Calculated properties

Q: What does r²SCAN give for a CsAg₃Se₂(100) slab [No. 12] (7.6 Å film)?
A: The surface energy γ is 0.41 J m-2.

Task: estimate the mBEEF result for a K₂MgGeS₄(100) slab [No. 121] (7.6 Å film) (remark: doubtful: it includes the strain energy of another functional's geometry).
Answer: surface energy γ 0.24 J m-2

Task: estimate the GGA-PBEsol result for a Co₂In₃(101̄0) slab [No. 164] (11.3 Å film).
Answer: surface energy γ 1.57 J m-2

Q: What does r²SCAN give for a LiLa₂TaO₆(112̄0) slab [No. 148] (11.3 Å film) (remark: doubtful: it includes the strain energy of another functional's geometry)?
A: The surface energy γ is 0.99 J m-2.

Task: estimate the r²SCAN result for the (010) surface of MoGaO3 [C2/c] (9.1 Å film) (remark: not the ground state; doubtful: the cell's symmetry or starting geometry may have kept it from a lower structure).
Answer: surface energy γ 1.16 J m-2

Task: estimate the GGA-PBEsol result for an ordered In₀.₆Ga₀.₄P(100) slab [No. 5] (9.0 Å film).
Answer: surface energy γ 1.07 J m-2

Task: estimate the LDA result for a Be₂Hf(112̄0) slab [No. 191] (7.5 Å film) (remark: doubtful: it includes the strain energy of another functional's geometry).
Answer: surface energy γ 2.81 J m-2

Q: What does GAM give for a CaCuSb(112̄0) slab [No. 194] (8.8 Å film)?
A: The surface energy γ is 0.63 J m-2.

Task: estimate the PET-OMat-S (machine-learned potential) result for a Hf₄ZnAlN₂(112̄0) slab [No. 187] (8.0 Å film).
Answer: surface energy γ 1.80 J m-2

Task: estimate the r²SCAN result for the (100) surface of Cu2ZnAl2 [Pmmn] (6.1 Å film).
Answer: surface energy γ 1.37 J m-2

Q: What does MACE-MPA-0 (machine-learned potential) give for a Ti₅CrRh₄(110) slab [No. 123] (4.2 Å film)?
A: The surface energy γ is 1.85 J m-2.

Task: estimate the PET-OMAD-S (machine-learned potential) result for a Ti₂Ta₂C₃(001) slab [No. 12] (10.4 Å film).
Answer: surface energy γ 2.21 J m-2

Task: estimate the HSE06 result for the (001) surface of CaLa2Zn [Immm] (12.3 Å film) (remark: doubtful: it includes the strain energy of another functional's geometry).
Answer: surface energy γ 0.98 J m-2

Task: estimate the AM05 result for an ordered In₀.₂₅Ga₀.₇₅P₀.₂₅As₀.₇₅(112̄0) slab [No. 160] (8.1 Å film) (remark: doubtful: it includes the strain energy of another functional's geometry).
Answer: surface energy γ 0.55 J m-2

Q: What does r²SCAN give for a Ba₉Ga₄(101) slab [No. 87] (10.4 Å film)?
A: The surface energy γ is 0.32 J m-2.

Q: What does r²SCAN give for a SrCaGe(100) slab [No. 129] (17.1 Å film)?
A: The surface energy γ is 0.68 J m-2.